First-principles data

Calculations on D019 Ni3In with DFT (LDA) yield a DOS near E_F (about ±0.4 eV) of 1.234 states/eV per atom, a spin polarization near the Fermi level of -15.53 % and a maximum local spin moment of 0.154 μB.

Calculations on the (110) surface of TaAu (P4/mmm) (film 12.2 angstroms in thickness) with r2SCAN+D3(BJ) yield a calculated VBM–CBM gap of 0.00 eV.

Calculations on the neutral Mo vacancy (next to 2 S and 4 Se) in Mo3ReS6Se2 (Pmm2) (cell size N_atoms = 24) with MS1 yield a DOS near E_F (about ±0.4 eV) of 0.549 states/eV per atom.

Calculations on the (010) surface of SrCa4O5 (C2/m) (film 5.1 angstroms in thickness) with SevenNet-0 (machine-learned potential) yield a γ_surf of 1.45 J/m2.

With HSEsol, we obtain for the (100) surface of EuFCl (P4/nmm) (film 8.0 angstroms in thickness) a net magnetization of 2.33 μB/atom.

With DFT (r2SCAN), we obtain for a Mg-on-Sn substitution in yuanjiangite (AuSn) (1 of 16 replaced) a DOS near E_F (about ±0.4 eV) of 0.305 states/eV per atom.

Calculations on a Bi-on-Se substitution in a sheet of ScSbSeTe2 (1 of 4 replaced) with hybrid DFT (HSE06) yield a calculated largest gap near E_F of 0.961 eV and a calculated HOMO-LUMO gap of 0.000 eV.

Calculations on Mn4GaAl5 (C2/m) with BLYP yield a net magnetization of 0.87 μB/atom.

With DFT (PBEsol), we obtain for an In-on-Al substitution in RuAl2 (Fddd) (1 of 32 replaced) a calculated HOMO-LUMO gap of 0.062 eV.

Calculations on the neutral Pt vacancy (4-fold site) in LaPt6Ge3Si (P-6m2) (33-atom cell, chemical potentials of the pure elements) with DFT (r2SCAN) yield an E_form of 0.99 eV.

Calculations on YScAu2Ga2 (P-3m1) with optB86b-vdW yield a DOS near E_F (about ±0.2 eV) of 0.425 states/eV per atom.

With hybrid DFT (HSE06), we obtain for Ti10B5CSi4 (Pm) (remark: doubtful: it includes the strain energy of another functional's geometry) an E_mix (ref. Ti5C3Si2 and Ti5B3Si2, both R-3m) of -7.991 meV per atom.

Calculations on the (11-20) surface of InAl3P2As2 (R3m) (8.0 Å film) with hybrid DFT (HSE06) yield an electron affinity of 3.97 eV.

Calculations on Ga2TaSbO8 (Cmmm) with hybrid DFT (HSE06) yield a calculated largest gap near E_F of 3.423 eV and a calculated HOMO-LUMO gap of 3.423 eV.

Calculations on the (100) surface of Cd5S2Se3 (Imm2) (8.5 Å film) with DFT (LDA) yield a calculated minimum direct band gap of 1.374 eV.

With hybrid DFT (HSE06), we obtain for the (001) surface of Hf2Au8Zn (Immm) (film 6.3 angstroms in thickness) (remark: doubtful) a work function φ of 4.40 eV.

Calculations on Ti2Nb2Mo5 (Immm) with PET-MAD-S 1.6 (machine-learned potential) yield a VRH shear modulus G of 54.53 GPa, a Young's modulus (Voigt–Reuss–Hill average) of 146.2 GPa, a highest Gamma-point phonon wavenumber of the calculated cell of 251.5 cm^-1, an E_mix (ref. Nb4Mo5 and Ti4Mo5, both I4/mmm) of -13.50 meV per atom, a polycrystalline Poisson's ratio ν (Hill average) of 0.340 and a longitudinal sound velocity v_l (polycrystalline) of 5.126 km/s.

With hybrid DFT (HSE06), we obtain for a neutral Ru-on-Rh antisite (next to 2 Pt, 6 Rh and 4 Ru) in Ru5Rh4Pt (Pm) (40-atom cell, from the pure elements) (remark: doubtful: it includes the strain energy of another functional's geometry) an E_form of -0.02 eV.

With DFT (PBEsol), we obtain for the (100) surface of Ti2RuB2 (P4/mbm) (film 11.6 angstroms in thickness) a γ_surf of 3.85 J/m2.

Calculations on the (001) surface of KInGe2O6 (C2/c) (film 10.9 angstroms in thickness) with r2SCAN+D3(BJ)-ATM yield an ionization energy of 6.19 eV.

With LDA+U, we obtain for MnS2O6F2 (P-3) a bulk elastic modulus of 32 GPa.

With DFT (PBEsol), we obtain for a Ni-on-Pt substitution (next to 6 Pt and 6 Rh) in Rh3Pt5 (I4/mmm) (1 of 20 replaced) (remark: doubtful) a net μ_spin per cell of 1.667 μB.

With PET-MAD-S 1.6 (machine-learned potential), we obtain for HfTi3As2P2 (P3m1) a C44 of 121.6 GPa, a polycrystalline Poisson's ratio ν (Hill average) of 0.226, a longitudinal sound velocity v_l (polycrystalline) of 6.005 km/s, a transverse elastic wave velocity in the polycrystal of 3.574 km/s and a Θ_D (elastic) of 459.6 K.

Calculations on a S-on-F substitution (3-fold site) in LiSr3Be3B3O9F4 (R3m) (1 of 8 replaced) with DSH yield a net μ_spin per cell of 1 μB.